Calculated properties

r2SCAN+rVV10 run on wurtzite Ga0.75Sc0.25N containing 25 at.% aluminum relative to total cations, unstressed, disorder represented by a single Ga24Sc12Al12N48 quasirandom cell finished: mean Bader charge on Ga atoms = 1.64 e, mean Bader charge on Al atoms = 2.50 e, mean Bader charge on Sc atoms = 1.89 e, mean Bader charge on N atoms = -1.92 e
ωB97M-V//ωB97X-D3(BJ) run on gas-phase dissociation AuMe(C2H4) → AuMe + C2H4 (remark: not checked against measurements) finished: bond strength (BDE, 0 K) = 1.23 eV
PBE0-D3(BJ)//ωB97X-D3(BJ) run on gaseous GaH3(NMe3), name: trihydrido(trimethylamine)gallium (remark: not checked against measurements; the ion is at best metastable; a dipole-bound anion wouldn't show in this basis) finished: adiabatic electron affinity EA_ad (anion fragments into a weakly bound complex) = -0.52 eV
rev-vdW-DF2 run on the reaction Cu(acac)2* → Cu(CH3C(O)CHC(CH2)O)(acac)* + H* on Al-terminated θ-CuAl2(001) precovered with 5.5 CH3 per nm², 1.83 nm² cell, acac: acetylacetonate (remark: the surface itself rearranges; the layer rearranges into a higher form than its reference, and a lower one may exist) finished: C-H separation at the saddle point for the dissociating bond = 1.63 Å, abs(ν_imag) at the TS, rigid slab = 981 cm-1, transition-state net Bader charge of the adsorbate = -3.05 e, zero-point energy correction to the forward activation energy = -0.16 eV
DD-r2SCAN run on zinc blende Si0.5Ge0.5, Mn-for-Si substitution (Mn_Si), ordered alloy, total magnetic moment 2 μB for q = +1 and 3 μB for q = 0 (remark: may be a broken-symmetry spin state) finished: total mass-weighted distortion ΔQ (+1/0) = 1.51 amu^½ Å, maximum atomic displacement between charge states +1 and 0 = 0.06 Å
rev-vdW-DF2 run on *MoBr2 + *H → *MoBr + *HBr over Mo/N-terminated β-phase Mo2N(001) (remark: this method puts whole depositions too far uphill) finished: reaction energy with each species adsorbed separately = 2.30 eV
RPBE//rev-vdW-DF2 run on an adlayer of NH3 on Rh(111), 1.01 nm² cell (remark: at best metastable in rev-vdW-DF2) finished: integral adsorption energy per adsorbate at 7.9 nm⁻² (negative if bound) = 0.10 eV
r²SCAN run on NiAl in Pm-3m, free-standing 0.74 nm thick (111) film, 9 atomic layers, both faces Al-terminated, with 7.1 O atoms/nm² adsorbed in an ordered layer on the top face finished: relaxed interlayer distance between layers 1 and 2 from the top = 0.983 Å, relaxed interlayer distance between layers 2 and 3 from the top = 0.494 Å, relaxed interlayer distance between layers 3 and 4 from the top = 0.932 Å
r2SCAN ΔSCF run on TiN(001)/m-HfO2(010)/TiN(001) stack with 3.7 extra O atoms per nm², N atom (bonded to 5 Ti at 1.98 to 2.35 Å; 2.5 Å from the defect's centre; in the electrode's outer plane) at interstitial N (1.7 Å into the monoclinic HfO2(010) from the electrode's outer plane) in a stack (remark: atoms' shifts narrowly missed their lab check; one small model of the interface; includes a wider rearrangement of the stack) finished: N 1s CEBE (zero at EF, scale calibrated to one measured line) = 396.36 eV, N 1s XPS chemical shift from the mean line of the electrode interior in the defect-free stack = -0.80 eV
r²SCAN run on α-quartz SiO2, N-for-O substitution complexed with a Cu interstitial (N_O–Cu_i), q = 0 finished: Si Bader charge averaged over 2 atoms located 2.1 Å from the center of the defect = 3.22 e, O Bader charge averaged over 2 atoms located 2.6 Å from the center of the defect = -1.64 e, Bader charge on a single O atom at 2.8 Å from the defect centre = -1.59 e, Bader charge on a single O atom at 3.0 Å from the defect centre = -1.63 e, O Bader charge averaged over 3 atoms located 3.1 Å from the center of the defect = -1.64 e, Bader charge on a single O atom at 3.2 Å from the defect centre = -1.63 e
B2GP-PLYP-D3(BJ)//ωB97X-D3(BJ) run on dissociative ionization of gaseous CrCl by electron impact to form Cr⁺ + Cl + 2 e⁻ (remark: not checked against measurements) finished: thermochemical threshold Eth(0 K) = 10.61 eV
PBE0-D3(BJ)//ωB97X-D3(BJ) run on the gas-phase dissociative ionization e⁻ + BiF → Bi + F⁺ + 2 e⁻ (remark: not checked against measurements) finished: thermochemical threshold Eth(0 K) = 21.29 eV
HSE06 run on diamond cubic Si in Fd-3m, C on Si's site next to N on Si's site, charge 0, spin 1/2, about C3v symmetry, nucleus: Si with 4 Si at 2.35 to 2.36 Å, 6.14 Å from the atom with the most spin, mean of 3 alike (remark: sensitive to the k-mesh; the isotropic part lacks core polarization) finished: isotropic hyperfine interaction with the ²⁹Si nucleus = -4.13 MHz, ²⁹Si dipolar hyperfine coupling T (A∥ = a_iso + 2T) = -1.05 MHz
LAK with a full core hole on r2SCAN geometries run on amorphous indium gallium zinc oxide with an atomic ratio of In:Ga:Zn = 2:1:2, O atom (neighbours Ga at 1.92 Å (which has 5 O), Zn at 2.00 Å (4 O), In at 2.04 Å (5 O)), quenched structure 2, no defects, broadening of 1 eV, energy axis shifted so the ZnO peak matches experiment (remark: not checked against measurements; a learned potential made the glass) finished: X-ray absorption cross-section σ at O K-edge peak 1 of 4 = 1.13 Mb, maximum cross-section σ_max of O K-edge absorption peak 2 of 4 = 0.46 Mb, O K-edge NEXAFS cross section at the 3rd of 4 maxima = 0.47 Mb, O K-edge XAS intensity at the top of peak 4 of 4 (as a cross section) = 0.52 Mb
RPBE ΔSCF on r2SCAN+rVV10 geometries run on uncovered (110) face of molybdenum, surface Mo atom (bonded to 10 Mo, and to 2 C and W of the adsorbate; 0.1 Å above the adsorbate-free surface's top heavy atom) beside the adsorbed product of the step W(CO)6 → W(CO)5* + CO*, coverage = 0.89/nm2 (remark: its lab check passed, but had no case like this; the product may have lower forms) finished: molybdenum 3d5/2 electron binding energy below the Fermi level after calibration against a single experimental peak = 227.82 eV, binding energy offset of the molybdenum 3d5/2 photoemission peak from the substrate's own peak = -0.08 eV
PBE0-D3(BJ)//ωB97X-D3(BJ) run on gas-phase dissociative electron attachment e⁻ + SiH2(NHtBu) → SiH2⁻ + NHtBu (remark: not checked against measurements) finished: thermochemical threshold Eth(0 K) = 2.10 eV
r2SCAN+rVV10 run on Co-doped antipolar orthorhombic Pbca HfO2 with 3.12% Co on the cation sites and 1.56% charge-compensating O vacancies on the O sites, unstressed, disorder represented by a single Hf31CoO63 quasirandom cell (remark: not checked against measurements) finished: energy referenced to the polar Pca21 structure = -16.5 meV per formula unit
PBEsol (partly with r2SCAN force constants) + T-matrix and Boltzmann transport run on 4H-SiC, Li-for-Si substitution (Li_Si), 4H structure, k site of the Si sublattice, defect charge -3, phonon-carrier scattering excluded, isotropic average (remark: the same calculation in r2SCAN missed its lab check on dopants that give free carriers; the defect's scattering is probably a little low) finished: phonon thermal conductivity at 300 K and a defect density of 1 × 10¹⁷ cm⁻³ = 425 W/m-K, lattice component of the thermal conductivity at 300 K with 1 × 10¹⁸ defects per cm³ = 422 W/m-K, κL at 300 K with 1 × 10¹⁹ defects/cm³ = 393 W/m-K, phononic thermal conductivity at 300 K with 1 × 10²⁰ defects per cubic centimeter = 266 W/m-K, lattice thermal conductivity (LTC) with 1 × 10^21 defects/cm^3 at T = 300 K = 110 W/m-K
a collision-limit estimate on PBE0-D3(BJ) run on gas-phase reaction SiH3Me → SiH2Me + H (remark: not checked against measurements) finished: upper bound on log10(k∞/s⁻¹) at 200 °C = -23.3, upper bound on log10(k∞/s⁻¹) at 300 °C = -16.2, upper bound on log10(k∞/s⁻¹) at 400 °C = -11.2
r2SCAN+rVV10 run on gaseous trichlorosilane (SiHCl3), Cl atom (bonded to Si; one of 3 alike), free gas-phase molecule finished: Cl–Si bond length = 2.03 Å
rev-vdW-DF2 run on decomposition of adsorbed Si(CH3)2(OC(CH3)(CHC(CH3)(O))) to adsorbed acetylacetonate and adsorbed Si(CH3)2 on Ru(0001), acac: acetylacetonate (remark: not checked against measurements) finished: reaction energy with each species adsorbed separately = 0.05 eV
DD-PBE0 run on amorphous In-Ga-Sn-Zn oxide (In:Ga:Sn:Zn = 2:1:1:2) (remark: a learned potential made the glass; not checked against measurements; larger cells give narrower gaps) finished: calculated bandgap with tail states included = 3.05 eV
DD-r2SCAN run on β-Ga2O3 in C2/m, Cu-for-Ga substitution (Cu_Ga), Ga site, CN = 6 (O), d_avg = 2.00 Å, M = 3 μB (q = +1), 2 μB (q = 0) (remark: the carrier changes its orbital on the way; the host also self-traps holes; from an extrapolated curve; such barriers missed their lab check, and real ones can be far lower) finished: height of the crossing point above the initial-state minimum in the configuration coordinate diagram, hole capture at q = 0 = 0.00 eV
RPBE on rescaled r2SCAN geometries run on Ti in P63/mmc, F trapped at a vacancy, vacancies in equilibrium, under 1 bar of F2, if no compound forms (remark: not checked against measurements; beyond the dilute limit, so only a formal value) finished: log10 of the equilibrium concentration of dissolved F in atoms per host atom at 100 °C = 18.8, log10 of the equilibrium concentration of dissolved F in atoms per host atom at 400 °C = 8.9, log10 of the equilibrium concentration of dissolved F in atoms per host atom at 800 °C = 4.4